Simulation summary

tetragonal BeCu2SiTe4 [I-42m, tetragonal] / r²SCAN+rVV10 / formation energy per atom: -0.2 eV atom⁻¹
Ca3PN [Pnma] / derived from a search for surface states (r²SCAN) (remark: may differ on a face or cut of like energy) / surface-to-bulk band gap ratio (semilocal DFT): 47 %
rhombohedral B2O4Zn [R-3, rhombohedral] / r²SCAN+rVV10 / mean atomic volume: 8 Å³ per atom
MAX-phase AlNTi2 / r2SCAN / theoretical band gap Eg: 0.0 eV [lab value: band gap = 0 eV (MAX phase, a metal, no gap)]
cubic Bi3FO4 [I23, cubic] / r2SCAN / theoretical band gap Eg: 3.1 eV
orthorhombic Ni2Pd4Pt3(1 5 1) surface [Cmmm, orthorhombic] / r2SCAN / surface energy per unit area: 1.9 J m-2
CsZr6Te2 [I4/mmm] / r²SCAN+rVV10 / total magnetic moment per atom: 0.0 Bohr magnetons per atom
monoclinic O6PtV2 [C2/c, monoclinic] / r2SCAN / theoretical minimum direct band gap: 1.50 eV
Nb14CoB30 [P6/mmm], (0001) surface / r2SCAN / work function φ: 3.3 eV
rhombohedral NiO6V3 [R3, rhombohedral], point defect Vac_O^{0} / r²SCAN with the RPA's correction / oxygen vacancy energy E_vac with the random-phase approximation (RPA) correction: 5.09 eV
tetragonal Co2FeNi2(1 1 5) surface [P-4m2, tetragonal] / learned potential, on a structure that it relaxed and DFT didn't / machine-learning force field (MLFF) adsorption energy ΔE_ads of C at a geometry relaxed only with the MLFF: 2.23 eV / machine-learning force field (MLFF) adsorption energy ΔE_ads of O at a geometry relaxed only with the MLFF: -0.24 eV / E_ads(C) − E_ads(O) from an MLIP (MLIP-relaxed structure, no DFT relaxation): 2.46 eV
Ti2TcFe [P4/mmm], (110) surface / r2SCAN / work function φ: 4.5 eV